formula  symmetry  method  result
EuRh2GeSi  I4mm  DFT-r2SCAN  site-projected magnetic moment of Eu 6.74 Bohr magnetons
YCr2Fe2  I4/mmm  DFT-r2SCAN  site-projected magnetic moment of Y 0.09 Bohr magnetons; site-projected magnetic moment of Cr 2.35 Bohr magnetons; site-projected magnetic moment of Fe -2.17 Bohr magnetons
PdO2  P42/mnm  DFT-r2SCAN  site-projected magnetic moment of Pd 0.05 Bohr magnetons; site-projected magnetic moment of O 0.04 Bohr magnetons
Ni3PdPt3  R-3  DFT-r2SCAN  site-projected magnetic moment of Ni 1.01 Bohr magnetons; site-projected magnetic moment of Pd 0.28 Bohr magnetons; site-projected magnetic moment of Pt 0.35 Bohr magnetons
Rb2VO3  Cmcm  r2SCAN+U  site-projected magnetic moment of V 0.75 Bohr magnetons
NaMn2Cl6  C2/m  r2SCAN+U  site-projected magnetic moment of Mn 4.17 Bohr magnetons
Ti2VMo  F-43m  DFT-r2SCAN  site-projected magnetic moment of V 1.32 Bohr magnetons; site-projected magnetic moment of Mo -0.55 Bohr magnetons
CeCl2F4  P2/m  r2SCAN+rVV10  site-projected magnetic moment of Ce 0.08 Bohr magnetons
C40H28MnN2O6  P-1  r2SCAN+rVV10  site-projected magnetic moment of Mn 4.16 Bohr magnetons
TaCoRhGa  F-43m  DFT-r2SCAN  site-projected magnetic moment of Ta 0.06 Bohr magnetons; site-projected magnetic moment of Co 1.64 Bohr magnetons; site-projected magnetic moment of Rh 0.33 Bohr magnetons
Na3Ce2ScS6  C2/m  DFT-r2SCAN  site-projected magnetic moment of Ce 0.99 Bohr magnetons
ScHfZnAl  P4mm  DFT-r2SCAN  site-projected magnetic moment of Sc 0.11 Bohr magnetons
1T-chromium diselenide  -  r2SCAN+rVV10  site-projected magnetic moment of Cr 2.65 Bohr magnetons; site-projected magnetic moment of Se -0.21 Bohr magnetons
Fe4Si  I4/m  DFT-r2SCAN  site-projected magnetic moment of Fe 2.62 Bohr magnetons; site-projected magnetic moment of Si -0.10 Bohr magnetons
CeAgP4O12  P21/c  r2SCAN+U  site-projected magnetic moment of Ce 0.95 Bohr magnetons
AgMnPuO6  P-31c  r2SCAN+U  site-projected magnetic moment of Ag -0.10 Bohr magnetons; site-projected magnetic moment of Mn 2.61 Bohr magnetons; site-projected magnetic moment of Pu 1.55 Bohr magnetons; site-projected magnetic moment of O -0.12 Bohr magnetons
CrAmO6  C2  r2SCAN+rVV10  site-projected magnetic moment of Am 2.57 Bohr magnetons
Mo2Co21B6  Fm-3m  DFT-r2SCAN  site-projected magnetic moment of Mo -0.13 Bohr magnetons; site-projected magnetic moment of B -0.07 Bohr magnetons
Ni4RhPt  P4/mmm  DFT-r2SCAN  site-projected magnetic moment of Rh 0.86 Bohr magnetons; site-projected magnetic moment of Pt 0.29 Bohr magnetons
CaScPuO6  P-31c  DFT-r2SCAN  site-projected magnetic moment of Pu 1.15 Bohr magnetons; site-projected magnetic moment of O -0.06 Bohr magnetons
Mo2NiPd6  Fmmm  DFT-r2SCAN  site-projected magnetic moment of Mo 0.17 Bohr magnetons; site-projected magnetic moment of Ni 0.59 Bohr magnetons
LaScTcO6  C2  DFT-r2SCAN  site-projected magnetic moment of Tc 0.48 Bohr magnetons
EuCdB5O10  P21/c  DFT-r2SCAN  site-projected magnetic moment of Eu 6.01 Bohr magnetons
Fe3GaAl  R-3m  DFT-r2SCAN  site-projected magnetic moment of Fe 2.38 Bohr magnetons; site-projected magnetic moment of Ga -0.11 Bohr magnetons; site-projected magnetic moment of Al -0.16 Bohr magnetons